{"formula": "4H-SiC", "case": "Al at the C position, hexagonal C site, spin moment 2 μB in charge state +1 and 1 μB in charge state 0", "xc": "r²SCAN", "remark": "the same atoms are lower as another defect; the spin is unsure; such energies were too low in their lab check", "vertical emission energy for recombination of a conduction band electron with the defect in charge state +1 [eV]": 1.25, "vertical absorption energy for exciting an electron from the defect at charge 0 to the conduction band [eV]": 1.95, "photon energy of vertical emission on hole capture at charge 0, if radiative [eV]": 0.66, "vertical excitation energy from the VBM to the defect level, initial charge state +1 [eV]": 1.35}
{"formula": "β-Si3N4", "sg": "P63/m", "case": "Al on Si's site next to Si on N's site, on the N site with 3 Si neighbours at a mean 1.73 Å, net spin 1 μB at charge +1 and 0 μB at charge 0", "xc": "HSE", "remark": "one charge is never the lowest (negative U); the pair isn't bound at some charges", "(1+/0) CTL above the VBM [eV]": 1.74, "(1+/0) CTL below the CBM [eV]": 4.03}
{"formula": "amorphous Ga-Zn oxide (Ga:Zn = 1:1)", "case": "O atom (neighbours Ga at 1.82 Å (which has 4 O), Ga at 1.93 Å (5 O), Zn at 2.01 Å (4 O); 1.91 Å from the defect) at an O vacancy (charge +2; the missing O was bonded to 2 Ga and 1 Zn; nearest metals Zn at 2.1 Å, Ga at 2.1 Å, Ga at 2.5 Å, Ga at 3.1 Å and Ga at 3.7 Å), 1 eV broadening, energy scale calibrated to ZnO's measured peak", "xc": "r2SCAN with half a core hole", "remark": "not checked against measurements; a learned potential made the glass; includes a lasting rearrangement of the glass", "O K-edge absorption cross section at the 1st of 3 peaks [Mb]": 1.28, "cross section at the 2nd of 3 maxima in the O K-edge NEXAFS [Mb]": 0.56, "O K-edge XAS peak height (absolute cross section, 3rd of 3 peaks) [Mb]": 0.60}
{"formula": "c-In2O3", "case": "Br at the O position, charge +2, spin 1/2, about C1 symmetry, nucleus: In with 4 O at 2.05 to 2.13 Å and 1 Br at 2.48 Å, 2.54 Å from the atom with the most spin", "xc": "PBEsol on HSE06 geometries", "e²Qq/h of ¹¹⁵In [MHz]": 339, "integrated spin magnetization in the atom's Voronoi volume [electrons]": 0.000}
{"formula": "H2 adsorbed on the Rh(211) surface precovered with 5.6 × 10^14 Cl atoms/cm²", "case": "slab cell with a surface area of 1.07 nm²", "xc": "r2SCAN+rVV10//rev-vdW-DF2", "remark": "the same calculation in rev-vdW-DF2 missed its lab check on clean surfaces; it may split as it lands; the slab's lower magnetic state isn't used", "weakening of adsorption relative to the clean surface (positive if weaker) [eV]": 0.31}
{"formula": "the reaction CH3CCH* → CH2CCH* + H* on Ir(100)", "xc": "rev-vdW-DF2", "remark": "not checked against measurements", "surface reaction energy ΔE, each adsorbate in its own cell [eV]": -0.16}
{"formula": "reaction AlCl* → Al* + Cl* on Al/Rh-terminated RhAl(110) precovered with 4.9 AlCl per nm²", "case": "slab cell with a surface area of 1.01 nm²", "xc": "rev-vdW-DF2", "remark": "this method missed its lab check on clean surfaces' barriers; the barrier may be too high, as the path starts above the reactants' lowest state; any barrier to entering the layer is left out", "saddle-point energy with respect to the gaseous reactant [eV]": -1.10}
{"formula": "C", "sg": "Fd-3m", "case": "substitutional Hf, lowest-energy configuration for each charge state", "xc": "r²SCAN", "minimum principal component of the elastic dipole tensor for q = 0 (positive = expansive) [eV]": 21.3, "second-largest principal component of the elastic dipole tensor for charge state 0 (positive if the defect expands the lattice) [eV]": 57.0, "largest principal value of the elastic dipole tensor in charge state 0 (positive for lattice expansion) [eV]": 57.0}
{"formula": "InGaZnO4", "sg": "P2/m", "case": "pair made of Li at the Zn position and Si at the Ga position, no cation disorder, net spin moment per supercell 1 μB in charge state +1 and 0 μB in charge state 0", "xc": "DD-r2SCAN", "remark": "from an extrapolated curve; such values missed their lab check", "lattice relaxation energy in charge state +1, starting from the relaxed structure of charge state 0 [eV]": 1.46, "SHR in charge state +1, from the geometry of charge state 0": 50}
{"formula": "amorphous In-Ga-Zn oxide (In:Ga:Zn = 1:4:1)", "case": "Ga atom (bonded to 5 O at 1.86 to 2.09 Å), defect-free, quenched sample 6", "xc": "r²SCAN", "remark": "such values missed their lab check; a learned potential made the glass", "gallium-71 quadrupolar coupling C_Q [MHz]": 20.0, "EFG tensor asymmetry": 0.59}
{"formula": "amorphous In-Ga-Zn-O (In:Ga:Zn = 1:3:2)", "case": "O atom (bonded to 2 Ga and 1 Zn; 2.06 Å from the defect) at an O vacancy holding two H (charge +2; as one H on metal and a hydroxyl; the missing O was bonded to 1 Ga and 3 Zn; nearest metals Zn at 1.8 Å, Zn at 1.9 Å, Ga at 2.2 Å, Zn at 2.9 Å and Ga at 3.3 Å)", "xc": "r²SCAN", "remark": "not checked against measurements; a learned potential made the glass; without the cell's charged background, about 0.2 eV higher per unit of positive charge; with the core hole its sign may differ", "O 1s XPS binding energy shift (initial-state approximation) referenced to the mean of all O sites in the defect-free film [eV]": -0.06, "initial-state contribution to the O 1s binding energy shift, referenced to the same atom with no defect present [eV]": 0.10}
{"formula": "hydroxylated m-HfO2(001) surface at a bridging OH coverage of 7.6 nm⁻²", "case": "band of the antisymmetric Hf-O stretch of O bonded to two Hf and Mo (mixed with the Hf-O stretch of O bonded to two Hf and Mo; antisymmetric Mo-O stretch of O bonded to two Hf and Mo; the lower in wavenumber of 2 such; one mode per cell) at the reacting site after the step O-H* + O-MoO2Cl* → (O)2MoO2* + HCl (earlier: MoO2Cl2 binds at O-H and loses Cl as HCl), 1.1 nm² per periodic cell", "xc": "r2SCAN+rVV10", "remark": "such values missed their lab check in r2SCAN+rVV10; the product may have lower forms; less sure, as it couples to atoms that were held", "ω_harm [cm⁻¹]": 562}
{"formula": "zinc-blende BN", "case": "pair made of S at the N position and the N vacancy, charge +1, spin 1/2, about Cs symmetry, nucleus: B with 2 N at 1.55 Å, 1 S at 1.87 Å and 1 B at 2.00 Å, 2.66 Å from the atom with the most spin", "xc": "HSE", "remark": "a lower, rearranged state exists", "¹¹B quadrupolar coupling constant CQ [MHz]": 1.54, "asymmetry parameter of the electric-field-gradient (EFG) tensor": 0.47, "integrated spin magnetization in the atom's Voronoi volume [electrons]": 0.124, "s-projected spin magnetization within the atom's PAW sphere [electrons]": 0.025, "p-orbital spin population in the atom's PAW sphere [electrons]": 0.057}
{"formula": "theta-Al2O3", "sg": "C2/m", "case": "F on O's site next to N on O's site, charge +1, spin 1/2, on the O site with 3 Al at a mean 1.83 Å and the O site with 3 Al at a mean 1.79 Å, about C1 symmetry, nucleus: Al with 3 O at 1.75 to 1.79 Å and 1 N at 1.84 Å, 1.84 Å from the atom with the most spin", "xc": "r2SCAN on HSE06 geometries", "²⁷Al nuclear quadrupole coupling constant (NQCC) [MHz]": 5.05, "integrated spin magnetization in the atom's Voronoi volume [electrons]": 0.001}
{"formula": "surface Co(CO)3(NO) splitting into Co(CO)3 and NO, all adsorbed, on Co/Si-terminated CoSi(100) precovered with 5.1 CH3 per nm²", "case": "slab cell with a surface area of 1.17 nm²", "xc": "rev-vdW-DF2", "remark": "this method missed its lab check on clean surfaces' barriers; the surface itself rearranges; the layer rearranges into a higher form than its reference, and a lower one may exist; an adsorbed state may be short-lived; the barrier may be too high, as the path starts above the reactants' lowest state; the saddle has no imaginary mode on a rigid slab; further bonds break past the saddle", "activation energy from the adsorbed reactant [eV]": 0.45}
{"formula": "cubic Y2O3", "sg": "Ia-3", "case": "interstitial O, charge +2, C1 symmetry, local vibrational mode: the 2nd highest of 2, an asymmetric O-O-O stretch", "xc": "HSE06 at r2SCAN's lattice", "remark": "its lab check passed, but had no case like this", "harmonic vibrational wavenumber [cm⁻¹]": 854}
{"formula": "TS2 for aqueous cleavage of the Si-Si bond of Si(OH)3-SiF3 (silicon cluster model) by HF2⁻", "case": "3 further explicit waters, etchant at 1 mol/L, associative path; at this point: Si-Si breaks", "xc": "B3LYP-D4/C-PCM", "Si–Si distance to the leaving group [Å]": 2.884, "absolute value of the imaginary frequency [cm⁻¹]": 127}
{"formula": "chlorine transfer from cyclo[CH(SiCl3)CHCHCHCH]* to the Si-terminated ZrSi2(021) surface (axes c < a < b), giving cyclo[CH(SiCl2)CHCHCHCH]* + Cl*", "xc": "r2SCAN+rVV10//rev-vdW-DF2", "remark": "not checked against measurements", "surface reaction energy ΔE, each adsorbate in its own cell [eV]": -0.76}
{"formula": "reaction Ni(dmap)2* → Ni(dmap)* + dmap* on Al/Ni-terminated NiAl(110) precovered with 1.8 dmap per nm²", "case": "1.64 nm² cell, dmap: 1-dimethylamino-2-propoxide", "xc": "RPBE//rev-vdW-DF2", "remark": "the layer rearranges into a higher form than its reference, and a lower one may exist; the search may have missed a lower arrangement of the layer; the clean surface was searched harder than the layer; DFT didn't follow the whole path; it binds differently on the clean surface; the clean surface's value is doubtful", "change in apparent activation energy relative to the clean surface, both measured from the gas phase [eV]": 1.92}
{"formula": "free-standing (010) slab of polar orthorhombic (Pca21) Hf0.5Zr0.5O2 with 6 cation layers", "case": "polar axis c, Hf and Zr in alternate planes, 2×1 cell, bare, doped with 2 La for Hf and 1 O vacancy per 53 Å² cell, dopants in the second cation layer", "xc": "r2SCAN+rVV10", "remark": "not checked against measurements; includes a move of the O vacancy to the surface; the k-mesh can miss a band edge", "ionization energy of the surface near the dopants [eV]": 7.38, "E_vac − E_VBM at the far surface [eV]": 8.10, "EA (surface nearest the dopants) [eV]": 3.34, "electron affinity (EA) at the face farther from the dopants [eV]": 4.06, "calculated E_gap (counting any surface states) [eV]": 4.0}
{"formula": "reaction Ru(CH2CHCHCH2)(PhEt)* → Ru(cyclo[C(CHCH3)CHCHCHCHCH])(CH2CHCHCH2)* + H* on Ru(0001) precovered with 3.8 NH per nm²", "case": "1.59 nm² cell, PhEt: ethylbenzene", "xc": "harmonic transition-state theory on r2SCAN+rVV10//rev-vdW-DF2", "remark": "the same calculation in rev-vdW-DF2 missed its lab check on clean surfaces' barriers; a bond is so stretched that an adsorbate may be little more than its pieces; may be too fast, as any rise to the separated fragments isn't counted", "log10 of the forward rate constant in s⁻¹ at 200 °C": 9.7, "log10 of the forward rate constant in s⁻¹ at 300 °C": 10.1, "log10 of the forward rate constant in s⁻¹ at 400 °C": 10.4}
{"formula": "zinc-blende GaSb", "sg": "F-43m", "case": "Zn at an interstitial site, uncharged defects, concentration 1×10^20 cm^-3", "xc": "PBEsol (partly with r2SCAN force constants) + T-matrix and Boltzmann transport", "remark": "the same calculation in r2SCAN missed its lab check; from a small supercell, whose images affect the defect strongly; the host's gap nearly or wholly closes in this functional", "lattice thermal conductivity κL at 200 K [W m⁻¹ K⁻¹]": 20.7, "lattice thermal conductivity κL at 400 K [W m⁻¹ K⁻¹]": 11.6, "lattice thermal conductivity κL at 600 K [W m⁻¹ K⁻¹]": 7.92}
{"formula": "the aqueous oxidation of the Si-Si bond of Si(SiH3)F2-SiH3 (a cluster model of silicon) by H2O2", "case": "2 further explicit waters, etchant at 1 mol/L, multistep oxidation", "xc": "B3LYP-D4/C-PCM", "remark": "this method missed its lab check", "ΔG at 25 °C from the lower to the upper of the two points defining the ωB97M-V barrier [kJ mol⁻¹]": 68.1}
{"formula": "MgO", "sg": "Fm-3m", "case": "Li on Mg's site, charge +1, spin 1, about Cs symmetry, nucleus: O with 6 Mg at 2.06 to 2.13 Å, 2.95 Å from the atom with the most spin, mean of 2 alike", "xc": "HSE", "remark": "HSE06, which gave the structure, may spread the hole too far", "oxygen-17 hyperfine interaction tensor eigenvalue closest to zero [MHz]": 2.14, "oxygen-17 hyperfine interaction tensor eigenvalue with the middle absolute value [MHz]": 2.22, "oxygen-17 hyperfine interaction tensor eigenvalue farthest from zero [MHz]": -6.82, "core spin-polarisation contribution to A_iso(¹⁷O) [MHz]": 2.45}
{"formula": "adjacent in-plane (Cl_S)2 pair in free-standing monolayer 2H-MoS2", "xc": "rev-vdW-DF2", "q at EF = E_VBM + Eg/2 [e]": 1}
{"formula": "(100)-oriented TiO2/ZrO2 superlattice in the rutile structure", "case": "stress-free P2 phase, 7/1 cation-plane repeat, a, b, c directions of ideal rutile", "xc": "r2SCAN+rVV10", "remark": "this method missed its lab check; the rutile cell can't hold a distortion that may lower it; functionals disagree on whether it's polar; the cell is polar, so this may be a frozen ferroelectric's response; undoped rutile TiO2 comes out much too soft", "ω_soft (E ∥ a) [cm⁻¹]": 131, "b-axis soft-mode frequency [cm⁻¹]": 115, "polar soft-mode frequency ωSM along c [cm⁻¹]": 31, "proportion of the ionic dielectric response along a arising from the soft phonon": 0.74, "Δε_soft/ε_ion along b": 0.89, "soft-mode dielectric strength normalised to the sum over all polar phonons (E ∥ c)": 0.85}
{"formula": "rearranged form of bare β-Ga2O3(010), then modified (O replaced by 2 Cl: 0.7 per nm²)", "case": "recoil ejection of Cl from the surface, kick along the outward normal to the Cl atom, which has 2 Cl-Ga bonds to the surface and is outermost, 1.37 nm² cell at 0 K", "xc": "r2SCAN molecular dynamics", "remark": "not checked against measurements", "minimum recoil energy for ejection [eV]": 5.70, "Eth(recoil)/E_removal(frozen atoms)": 1.23}
{"formula": "amorphous In-Zn oxide (In:Zn = 1:2)", "case": "O atom (bonded to 1 In and 3 Zn; 2.73 Å from the defect) at interstitial H (charge -1; as a hydroxyl; nearest metals Zn at 2.7 Å, In at 2.7 Å, Zn at 2.8 Å, Zn at 3.1 Å and Zn at 3.1 Å)", "xc": "r²SCAN", "remark": "not checked against measurements; a learned potential made the glass; it may ionize in a larger cell; metals trap two of the electrons, and in HSE06 such forms are almost never as stable as charge +1; includes a lasting rearrangement of the glass; without the cell's charged background, about 0.2 eV higher per unit of positive charge; with the core hole its sign may differ", "O 1s XPS binding energy shift (initial-state approximation) referenced to the mean of all O sites in the defect-free film [eV]": 0.07, "initial-state contribution to the O 1s binding energy shift, referenced to the same atom with no defect present [eV]": -0.04}
{"formula": "a-In-Zn-O (cation ratio In:Zn = 1:3)", "case": "In atom (with a share of the trapped electrons; neighbours O at 2.08, 2.09 and 2.17 Å; nearest metal In at 3.04 Å; 1.5 Å from the defect) at an O vacancy (charge 0; the missing O was bonded to 2 In and 2 Zn; nearest metals In at 1.5 Å, In at 2.0 Å, Zn at 2.5 Å, Zn at 2.9 Å and Zn at 3.0 Å)", "xc": "r²SCAN", "remark": "a learned potential made the glass; includes a lasting rearrangement of the glass", "additional s electron count in the atom's sphere compared with its defect-free value": 0.13}
{"formula": "amorphous phase of Al2SiO5", "case": "one Ne atom, most stable site in a single supercell, center 2.62 Å from the nearest unperturbed host atom, shortest guest–host distance d(Ne–O) = 2.66 Å", "xc": "r2SCAN+rVV10", "remark": "not checked against measurements; a learned potential made the glass", "dissolution energy (referenced to the free gas, negative if favorable) [eV]": -0.12, "ΔZPE of dissolution [eV]": 0.02}
{"formula": "ordered Hf0.5Zr0.5O2", "sg": "Pc", "case": "pair made of F at the O position and N at the O position, polar orthorhombic phase, Hf and Zr in alternate (001) planes, charge -1, spin 1/2, on the O site with 1 Hf and 2 Zr at a mean 2.11 Å and the O site with 2 Hf and 2 Zr at a mean 2.19 Å, about C1 symmetry, nucleus: N with 2 Zr at 2.09 to 2.21 Å and 2 Hf at 2.11 to 2.17 Å, part of the defect, 4.65 Å from the atom with the most spin", "xc": "HSE", "isotropic part of the nitrogen-14 hyperfine tensor [MHz]": -0.03, "dipolar hyperfine coupling T of ¹⁴N (A∥ = A_iso + 2T) [MHz]": 0.03, "quadrupolar coupling constant CQ for nitrogen-14 [MHz]": 0.66, "asymmetry parameter of the electric-field-gradient (EFG) tensor": 0.47, "integrated spin magnetization in the atom's Voronoi volume [electrons]": 0.000}
{"formula": "Al-site Ta at the coincidence interface of NiAl(110) on O-terminated α-quartz SiO2(0001)", "case": "A = 1.74 nm² per solute, coincidence lattice of 15:8 surface meshes, azimuthal rotation 30°, SiO2 strained by 2.9% and 0.8%", "xc": "r²SCAN", "remark": "not checked against measurements; an idealized interface, with no sites tried inside the SiO2; the partner has distorted", "lowest segregation energy, referenced to a substitutional site in bulk NiAl (negative values favour segregation) [eV]": -1.02}